Computed values

Calculations on bis(ethylcyclopentadienyl)ruthenium adsorbed on a full inhibitor layer of benzoic acid (bound by PhCOOH + OH* → C7H5O2* + H2O; 3.4 per nm²) on amorphous SiO2 with 4.1 OH per nm² (1.45 nm² cell, gas at 10 Pa) with transition-state theory on r2SCAN+rVV10 (remark: not checked against measurements; one patch of a glass that a learned potential made; the slab has a lower form; with estimated vibrations) yield a log10 θ_eq of the intact molecule at 250 °C, neglecting reactions of -7.3. Calculations on trimethylaluminium adsorbed on a full inhibitor layer of butanethiol (bound by BuSH → C4H9S* + ½ H2; 6.1 per nm²) on W (110), bare (1.48 nm² supercell, gas pressure 10 Pa) with transition-state theory on r2SCAN+rVV10 (remark: not checked against measurements; with estimated vibrations) yield a log10 θ_eq of the intact molecule at 250 °C, neglecting reactions of -9.5. With transition-state theory on rev-vdW-DF2//r2SCAN+rVV10, we obtain for (cyclopentadienyl)trimethoxohafnium adsorbed on a full inhibitor layer of aniline (bound by aniline → C6H6N* + ½ H2; 5.4 per nm²) on Cu (111), bare (1.48 nm² supercell, gas pressure 10 Pa) (remark: not checked against measurements; with estimated vibrations) a log10 θ_eq of the intact molecule at 250 °C, neglecting reactions of -10.9. With transition-state theory on r2SCAN+rVV10, we obtain for bis(tert-butylimido)bis(dimethylamido)molybdenum adsorbed on TiN(111) terminated by a full O overlayer where the next N plane would sit, with one H per three O (1.62 nm² supercell, gas pressure 10 Pa) (remark: not checked against measurements) a log10 θ_eq of the intact molecule at 250 °C, neglecting reactions of -3.2. With transition-state theory on ωB97M-V//r2SCAN+rVV10, we obtain for (cyclopentadienyl)trimethoxohafnium adsorbed on a full inhibitor layer of aniline (bound by aniline + OH* → C6H6N* + H2O; 4.2 per nm²) on amorphous HfO2 with 6.7 OH per 100 Å² of surface (1.19 nm² supercell, gas pressure 10 Pa) (remark: not checked against measurements; one patch of a glass that a learned potential made; with estimated vibrations) a log10 θ_eq of the intact molecule at 250 °C, neglecting reactions of -7.5. With transition-state theory on rev-vdW-DF2//r2SCAN+rVV10, we obtain for Si(NCO)4 adsorbed on Ru (0001), bare (1.01 nm² supercell, gas pressure 10 Pa) (remark: this method missed its lab check on desorption) a log10 θ_eq of the intact molecule at 250 °C, neglecting reactions of 0.0.